Task: estimate the HSE06 ΔSCF on r²SCAN+rVV10 geometries result for a Si atom (in HI2Si; bonded to H and 2 I, and to O of the surface) of reacted SiH2I2 (split into HI2Si (on O) and H (on Si)) on dried amorphous SiO2 surface with strained, exposed Si and a free OH density of 1.4 nm⁻² (areal coverage of 0.69 per square nanometer) (remark: its lab check passed, but had no case like this; one small patch, and a learned potential made the glass; the surface is metastable, as it has a lower form; other products may be lower).
Answer: Si 2p3/2 core ionization energy (relative to the vacuum level of the surface with no adsorbate, calibrated using one experimental peak) 108.00 eV and Si 2p3/2 core-level shift with respect to the substrate line -0.85 eV

Q: What does PBEsol ΔSCF on r²SCAN+rVV10 geometries give for a surface Si atom (bonded to Cl and 2 Si, and to C of the adsorbate; 1.9 Å below the adsorbate-free surface's top heavy atom; one of 2 alike) beside reacted CF2 (inserted into a surface Si-Si bond) on Si(100)-(2×1):Cl with Cl–Si–Si–Cl dimers (areal coverage of 0.85 per square nanometer) (remark: other products may be lower)?
A: The Si 2p3/2 core ionization energy (relative to the vacuum level of the surface with no adsorbate, calibrated using one experimental peak) is 105.85 eV and the Si 2p3/2 core-level shift with respect to the substrate line is 0.84 eV.

Task: estimate the RPBE ΔSCF on r²SCAN+rVV10 geometries result for a surface Si atom (bonded to 3 Co and 3 Si, and to N of the adsorbate; 0.1 Å below the adsorbate-free surface's top heavy atom) beside intact adsorbed NH2 on bare CoSi2(111), ending in a Si-Co-Si trilayer (coverage 0.91 per nm²) (remark: its lab check passed, but had no case like this).
Answer: silicon 2p3/2 electron binding energy below the Fermi level after calibration against a single experimental peak 99.55 eV and Si 2p3/2 core-level shift with respect to the substrate line 0.05 eV